RuTcI$_4$Cl$_2$ [C2/m, no. 12] was studied in r²SCAN+rVV10, where its highest magnetic moment on any atom equals 1.82 Bohr magnetons, its μ$_{0M}$ equals 0.00 T and its energy of the lowest non-ferromagnetic order relative to the ferromagnetic state equals -22 meV per magnetic atom.
Within DFT-r2SCAN, Li$_4$Mn$_2$(CN$_2$)N$_2$ [I4/mmm, no. 139] is found to have a highest magnetic moment on any atom of 3.41 Bohr magnetons, a μ$_{0M}$ of 0.00 T and an energy of the lowest non-ferromagnetic order relative to the ferromagnetic state of -833 meV per magnetic atom.
Na$_2$OsTaO$_6$ [P2$_1$/m, no. 11] was studied in DFT-r2SCAN, where its highest magnetic moment on any atom equals 1.17 Bohr magnetons, its μ$_{0M}$ equals 0.00 T, its modulus of the electron spin polarization P(E$_F$) equals 0.0 % and its energy of the lowest non-ferromagnetic order relative to the ferromagnetic state equals -272 meV per magnetic atom.
Ti$_4$MnGa$_3$ [I4/mcm, no. 140] was studied in DFT-r2SCAN, where its highest magnetic moment on any atom equals 3.60 Bohr magnetons, its μ$_{0M}$ equals 0.03 T, its modulus of the electron spin polarization P(E$_F$) equals 1 % and its energy of the lowest non-ferromagnetic order relative to the ferromagnetic state equals 10 meV per magnetic atom.
CsCoBr3 [P63/mmc] was studied in r²SCAN+rVV10 (remark: the magnetic order is undecided), where its highest magnetic moment on any atom equals 2.57 Bohr magnetons.
Within r²SCAN+U, Ba3CoO5 [I4/mcm] is found to have a highest magnetic moment on any atom of 2.95 Bohr magnetons, a μ$_{0M}$ of 0.00 T and an energy of the lowest non-ferromagnetic order relative to the ferromagnetic state of -1 meV per magnetic atom.
Within DFT-r2SCAN, MnFeSe$_2$ [Ibam, no. 72] is found to have a highest magnetic moment on any atom of 4.08 Bohr magnetons, a μ$_{0M}$ of 0.12 T and an energy of the lowest non-ferromagnetic order relative to the ferromagnetic state of -303 meV per magnetic atom.
Tl$_4$Sb$_4$O$_{13}$ [F$\bar{4}$3m, no. 216] was studied in DFT-r2SCAN (remark: the magnetic order is undecided), where its highest magnetic moment on any atom equals 0.51 Bohr magnetons, its μ$_{0M}$ equals 0.08 T and its modulus of the electron spin polarization P(E$_F$) equals 16 %.